Computed values

clean monoclinic HfO2(-111), reaction MoF6 → MoF5* + F* (dissociative adsorption), surface cell area 1.31 nm²
functional: transition-state theory on rev-vdW-DF2//r2SCAN+rVV10
remark: r2SCAN+rVV10 missed its lab check on barriers; a higher saddle may lie on the way; a lower path may exist; the saddle covers only a later part of the step
log10 of the rate constant of crossing the barrier in s⁻¹ (from the start of the path, 100 °C): 1.2
log10 of the rate constant of crossing the barrier in s⁻¹ (from the start of the path, 200 °C): 3.4
log10 of the rate constant of crossing the barrier in s⁻¹ (from the start of the path, 300 °C): 4.9
log10 of the rate constant of crossing the barrier in s⁻¹ (from the start of the path, 400 °C): 5.9

H/Si(100)-(2×1) with one H at each end of every dimer, reaction Si-H* + Si2H6 → Si-SiH3* + SiH4 (ligand exchange on a hydrogen-ended surface), 1.18 nm² surface cell
functional: transition-state theory on rev-vdW-DF2//r2SCAN+rVV10
remark: not checked against measurements
log10 of the rate constant of crossing the barrier in s⁻¹ (from the adsorbed state, 300 °C): -5.6
log10 of the rate constant of crossing the barrier in s⁻¹ (from the adsorbed state, 400 °C): -2.9

otherwise uncovered (10-10) surface of GaN, reaction C2H5* + H* → C2H6(g) (recombinative desorption) at two bonded surface atoms (Ga-C2H5 and N-H), surface cell area 1.32 nm²
functional: transition-state theory on rev-vdW-DF2//r2SCAN+rVV10
remark: r2SCAN+rVV10 missed its lab check on barriers
log10 of the rate constant of crossing the barrier in s⁻¹ (700 °C): 1.9
log10 of the rate constant of crossing the barrier in s⁻¹ (900 °C): 3.9
log10 of the rate constant of crossing the barrier in s⁻¹ (1100 °C): 5.3

hydroxylated α-cristobalite SiO2(101) surface with a single-silanol density of 4.9 OH/nm², etch step (*O)3Si(OH) + HF(g) + HF(g) → (*O)2SiF(OH) + *OH + HF(g) (HF breaking the Si-O back bond, with a second HF as the proton's relay), surface unit cell of 1.63 nm²
functional: transition-state theory on RPBE//r2SCAN+rVV10
remark: r2SCAN+rVV10 missed its lab check on barriers
log10 of the rate constant of crossing the barrier in s⁻¹ (from the adsorbed state, 25 °C): -13.0
log10 of the rate constant of crossing the barrier in s⁻¹ (from the adsorbed state, 250 °C): -2.2
log10 of the rate constant of crossing the barrier in s⁻¹ (from the adsorbed state, 600 °C): 3.5

Ge monolayer on Si(001)-(2×1), bare except at the reaction site, reaction SiHCl* → Si* + HCl(g) (elimination from an adsorbed fragment; the group's Cl leaves with one of its own H atoms) bridging the two atoms of one dimer (Ge and Ge), surface cell area 2.36 nm²
functional: transition-state theory on HSE06-D3(BJ)//r2SCAN+rVV10
remark: not checked against measurements; the products lie above the transition state
log10 of the rate constant of crossing the barrier in s⁻¹ (400 °C): -2.9
log10 of the rate constant of crossing the barrier in s⁻¹ (600 °C): 0.8
log10 of the rate constant of crossing the barrier in s⁻¹ (800 °C): 3.2
log10 of the rate constant of crossing the barrier in s⁻¹ (1000 °C): 4.8

clean molybdenum (110) surface, reaction Cl* + SiMe3* → SiMe3Cl (ligand's removal by a reducing agent's fragment; following SiMe3Cl → SiMe3* + Cl*; the grafted Si is bonded to three Mo of the surface), surface cell area 1.12 nm²
functional: transition-state theory on RPBE//r2SCAN+rVV10
remark: not checked against measurements; the products lie above the transition state
log10 of the rate constant of crossing the barrier in s⁻¹ (100 °C): -10.2
log10 of the rate constant of crossing the barrier in s⁻¹ (200 °C): -5.0
log10 of the rate constant of crossing the barrier in s⁻¹ (300 °C): -1.6
log10 of the rate constant of crossing the barrier in s⁻¹ (400 °C): 0.7

amorphous InGaZnO4 with 6.9 OH per nm², reaction O-InMe(dmp)* + H2O → O-In(OH)(dmp)* + CH4 (co-reactant's ligand exchange; following O-H* + InMe2(dmp) → O-InMe(dmp)* + CH4; the grafted In is bonded to two O of the surface; dmp = 3-dimethylaminopropyl), 1.16 nm² cell
functional: transition-state theory on rev-vdW-DF2//r2SCAN+rVV10
remark: r2SCAN+rVV10 missed its lab check on barriers; one patch of a glass that a learned potential made; the barrier may be largely the molecule's release from another site
log10 of the rate constant of crossing the barrier in s⁻¹ (from the adsorbed state, 300 °C): 2.2
log10 of the rate constant of crossing the barrier in s⁻¹ (from the adsorbed state, 400 °C): 3.9

hydroxylated α-Al2O3(0001), with 15.3 bridging OH per nm², reaction O-H* + GaMe3 → O-GaMe2* + CH4 (first ligand exchange), 1.37 nm² cell
functional: transition-state theory on HSE06-D3(BJ)//r2SCAN+rVV10
remark: r2SCAN+rVV10 missed its lab check on barriers
log10 of the rate constant of crossing the barrier in s⁻¹ (from the adsorbed state, 100 °C): -1.4
log10 of the rate constant of crossing the barrier in s⁻¹ (from the adsorbed state, 200 °C): 1.6
log10 of the rate constant of crossing the barrier in s⁻¹ (from the adsorbed state, 300 °C): 3.6
log10 of the rate constant of crossing the barrier in s⁻¹ (from the adsorbed state, 400 °C): 5.0

clean (110) face of GaAs, reaction Si (adatom) + Ga (top layer) → Si (top layer) + Ga (adatom) (an adatom's exchange into the top layer), surface cell area 1.35 nm²
functional: transition-state theory on HSE06-D3(BJ)//r2SCAN+rVV10
remark: not checked against measurements
log10 of the rate constant of crossing the barrier in s⁻¹ (400 °C): 6.3
log10 of the rate constant of crossing the barrier in s⁻¹ (550 °C): 7.5
log10 of the rate constant of crossing the barrier in s⁻¹ (700 °C): 8.3

amorphous Ta2O5 surface with an OH density of 4.7 nm⁻², reaction O-H* + AlMe2Cl → O-AlMeCl* + CH4 (first ligand exchange), surface cell area 1.27 nm²
functional: transition-state theory on HSE06-D3(BJ)//r2SCAN+rVV10
remark: r2SCAN+rVV10 missed its lab check on barriers; one patch of a glass that a learned potential made; other bonds change too
log10 of the rate constant of crossing the barrier in s⁻¹ (from the adsorbed state, 100 °C): 3.9
log10 of the rate constant of crossing the barrier in s⁻¹ (from the adsorbed state, 200 °C): 5.7
log10 of the rate constant of crossing the barrier in s⁻¹ (from the adsorbed state, 300 °C): 6.9
log10 of the rate constant of crossing the barrier in s⁻¹ (from the adsorbed state, 400 °C): 7.7

Ge(100)-(2×1), with one OH and one H on each dimer, and every OH on the same side of the row, reaction O-H* + ZrCl4 → O-ZrCl3* + HCl (first ligand exchange), 1.28 nm² cell
functional: transition-state theory on r2SCAN+rVV10
remark: this method missed its lab check on barriers
log10 of the rate constant of crossing the barrier in s⁻¹ (from the adsorbed state, 100 °C): 2.7
log10 of the rate constant of crossing the barrier in s⁻¹ (from the adsorbed state, 200 °C): 4.9
log10 of the rate constant of crossing the barrier in s⁻¹ (from the adsorbed state, 300 °C): 6.3
log10 of the rate constant of crossing the barrier in s⁻¹ (from the adsorbed state, 400 °C): 7.3

2×1 reconstruction of the clean Si(001) surface, reaction Si2H6(g) → Si2H5* + H* (dissociative adsorption; Si2H5 goes to the P atom and H to the Si atom) at the two atoms of one dimer (bare Si and bare P), surface cell area 2.36 nm²
functional: transition-state theory on HSE06-D3(BJ)//r2SCAN+rVV10
remark: r2SCAN+rVV10 missed its lab check on barriers; its electronic state is in doubt
log10 of the rate constant of crossing the barrier in s⁻¹ (from the adsorbed state, 800 °C): 9.1
log10 of the rate constant of crossing the barrier in s⁻¹ (from the adsorbed state, 1000 °C): 9.5

InP(001)-2×2:H, reaction Mg(C5H5)2(g) + H* → MgC5H5* + C5H6(g) (exchange with a surface group; the molecule's C atom bonds to the surface group's H atom, and the rest of the molecule stays on the surface) at a surface P atom, 1.39 nm² periodic cell with one H atom on every dimer
functional: transition-state theory on r2SCAN+rVV10
remark: not checked against measurements; the products lie above the transition state
log10 of the rate constant of crossing the barrier in s⁻¹ (from the adsorbed state, 400 °C): 7.8
log10 of the rate constant of crossing the barrier in s⁻¹ (from the adsorbed state, 550 °C): 8.7
log10 of the rate constant of crossing the barrier in s⁻¹ (from the adsorbed state, 700 °C): 9.3

β-Si3N4(0001) with 6.0 NH2 and 6.0 NH per nm², reaction N-Zr(C5H5)(NMe2)2* + NH3 → N-Zr(C5H5)(NH2)(NMe2)* + HNMe2 (co-reactant's ligand exchange; following N-H* + ZrCp(NMe2)3 → N-Zr(C5H5)(NMe2)2* + HNMe2; the grafted Zr is bonded to one NH of the surface), 1.50 nm² cell
functional: transition-state theory on r2SCAN+rVV10
remark: this method missed its lab check on barriers
log10 of the rate constant of crossing the barrier in s⁻¹ (from the adsorbed state, 300 °C): 7.9
log10 of the rate constant of crossing the barrier in s⁻¹ (from the adsorbed state, 400 °C): 8.8

2×1 reconstruction of the clean Si(001) surface, reaction C (adatom) + Si (top layer) → C (top layer) + Si (adatom) (an adatom's exchange into the top layer), surface cell area 2.36 nm²
functional: transition-state theory on RPBE//r2SCAN+rVV10
remark: not checked against measurements
log10 of the rate constant of crossing the barrier in s⁻¹ (400 °C): 6.7
log10 of the rate constant of crossing the barrier in s⁻¹ (600 °C): 8.1
log10 of the rate constant of crossing the barrier in s⁻¹ (800 °C): 9.1
log10 of the rate constant of crossing the barrier in s⁻¹ (1000 °C): 9.7

fluorinated wz-ZnO(10-10), 11.9 F nm⁻², ligand transfer F* + SiCl(CH3)3 → Cl* + SiF(CH3)3, which hands Cl to a top Zn atom (originally bonded to 4 F and 1 O), surface unit cell of 1.34 nm²
functional: transition-state theory on ωB97M-V//r2SCAN+rVV10
remark: r2SCAN+rVV10 missed its lab check on barriers; the surface is metastable, as it has a lower form
log10 of the rate constant of crossing the barrier in s⁻¹ (from the adsorbed state, 150 °C): 4.7
log10 of the rate constant of crossing the barrier in s⁻¹ (from the adsorbed state, 250 °C): 6.2
log10 of the rate constant of crossing the barrier in s⁻¹ (from the adsorbed state, 350 °C): 7.2